DFT results

| crystal | symmetry | case | theory | surface energy γ [J/m²] |
|---|---|---|---|---|
| Al2 Cu13 S16 Sn1 | Pmm2 | (011) surface | r2SCAN | 0.40 |
| P4O6Se | P21/c | (011) surface | r2SCAN+rVV10 | 0.14 |
| C3 Sr2 | I-43d | (310) surface | PBEsol | 0.71 |
| Sb2 Se2 Te1 | Pnma | (120) surface | r2SCAN+rVV10 | 0.28 |
| Tb5Fe12As7 | P4/mmm | (001) surface | r2SCAN | 0.65 |
| B1 Se1 Zr2 | R-3m | (10-17) surface | r2SCAN | 1.35 |
| Ge1 In8 O8 | Fm-3m | (331) surface | PBEsol | 0.50 |
| N2 Sc1 Ta1 | P63/mmc | (10-12) surface | r2SCAN | 2.51 |